Computed values

compound	case	method	shortest adsorbate–surface Hf–Ru distance (Hf of the adsorbate, Ru of the surface) [Å]	shortest adsorbate–surface Cl–Ru distance (Cl of the adsorbate, Ru of the surface) [Å]	height of the precursor Hf atom above the topmost heavy atom of the undisturbed layer [Å]	net Bader charge of the adsorbed molecule [e]
bare Ru(0001)	HfCl4 adsorbed on a full inhibitor layer of benzenethiol (bound by PhSH → C6H5S* + ½ H2; 1.9 per nm²), less one molecule per cell,, 1.57 nm² cell	r2SCAN+rVV10	2.53	2.48	0.1	-0.45